1. orthorhombic TiSi (Pnma), randomly distributed Si vacancies, c = 3.1/100 per lattice site, or 6% relative to Si sites only: DFT (PBEsol) density of states at the Fermi level 0.56 states/(eV atom)
2. Pd2Si (P-62m), free-standing 0.47 nm diameter [2-1-10] nanowire, 8 atoms per repeat, as Pd5Si3: PBEsol + non-self-consistent spin-orbit coupling on rescaled r²SCAN geometries (remark: partly reconstructed from the ideal cut; functionals differ widely on its moments) density of states at the Fermi level 0.817 states/(eV atom)
3. cubic Ir (Fm-3m), free-standing wire, 1.22 nm across and running along [111],, 55-atom repeat unit: DFT (r2SCAN) density of states at the Fermi level 1.16 states/(eV atom)
4. cubic TiN (Fm-3m), free-standing wire, 1.19 nm across and running along [100],, 50 atoms per unit cell, composition Ti$_{25}$N$_{25}$: RPBE on rescaled r²SCAN geometries density of states at the Fermi level 0.513 states/(eV atom)
5. cubic NiSi$_2$ (Fm-3m), free-standing wire, 1.05 nm across and running along [100],, 36 atoms per unit cell, composition Ni$_{12}$Si$_{24}$: PBEsol on rescaled r²SCAN geometries density of states at the Fermi level 0.300 states/(eV atom)
6. cubic RhAl (Pm-3m), disorder due to antisite defects, S$_{LRO}$ = 0.51, versus 1 for the ordered crystal and 0 for random site occupancy: LDA on PBEsol geometries (remark: the lattice partly rebuilt itself on relaxing; a cell changed shape, which a film might not allow; not fully relaxed) density of states at the Fermi level 0.49 states/(eV atom), excess energy per atom over the defect-free crystal 0.405 eV atom⁻¹
7. cubic Al$_3$Sc (Pm-3m), hydrogen atoms inserted at random interstitial positions, defect-to-lattice-site ratio 12.0:100, DFT site search used to set the initial position: DFT (PBEsol) (remark: the interstitials may not be on their most stable site) density of states at the Fermi level 0.32 states/(eV atom)
8. hexagonal Ti (P6$_3$/mmc), randomly distributed Si_Ti substitutional defects, defect-to-lattice-site ratio 12.0:100: r²SCAN on PBEsol geometries density of states at the Fermi level 0.90 states/(eV atom)
9. tetragonal WSi$_2$ (I4/mmm), randomly distributed P_Si substitutional defects, c = 5.8/100 per lattice site, or 9% relative to Si sites only: r²SCAN on PBEsol geometries density of states at the Fermi level 0.17 states/(eV atom)
10. cubic Rh (Fm-3m), free-standing wire, 0.63 nm across and running along [110],, 6-atom repeat unit: DFT (r2SCAN) (remark: magnetic here, unlike the bulk, perhaps spuriously; functionals differ widely on its moments; a lower magnetic state may have been missed) density of states at the Fermi level 0.785 states/(eV atom)
11. tetragonal Mo$_2$N (I4$_1$/amd), isolated 0.37 nm thick (101) slab, 6 atomic layers, Mo termination on both faces, as-cut d$_{12}$ = 0.94 Å to the mixed Mo/N subsurface layer: RPBE on rescaled r²SCAN geometries density of states at the Fermi level 0.872 states/(eV atom)
12. cubic Cu (Fm-3m), free-standing wire, 0.57 nm across and running along [111],, 14-atom repeat unit: PBEsol on rescaled r²SCAN geometries density of states at the Fermi level 0.478 states/(eV atom)